DFT results

Q: What does PBEsol on rescaled r2SCAN geometries (VASP) give for the As_Si substitutional defect at a (0001) double Shockley SF (DSSF) with (6,2) stacking in SiC (P63mc) (4H polytype, Zhdanov numbers counted towards the Si face, charge +1, relative to its cubic site in the bulk on the polar fault's lower-energy side) (remark: not checked against measurements; uncertain by about 0.01 eV from the potential step across the fault)?
A: The site energy E_site in cubic (ABC) stacking at a distance of 0.9 Å from the central plane of the fault in the anion-face direction is 0.089 eV, the site energy ΔE in a cubic stacking environment, 1.6 Å from the centre of the planar defect towards the cation-terminated face is 0.153 eV and the site energy E_site in cubic (ABC) stacking at a distance of 3.5 Å from the central plane of the fault in the anion-face direction is 0.026 eV.

Q: What does PBEsol on rescaled r2SCAN geometries (VASP) give for C on As's site at the antiphase boundary on (110) in GaAs (F-43m) (after sliding sideways from the ideal structure, charge -1, relative to its site in the bulk) (remark: not checked against measurements; the reference site may not be converged)?
A: The segregation energy at a site with 1 arsenic and 3 gallium neighbours, 1.1 Å from the fault centre is 0.075 eV and the site energy at 3.0 Å from the fault center with 4 Ga neighbors is -0.074 eV.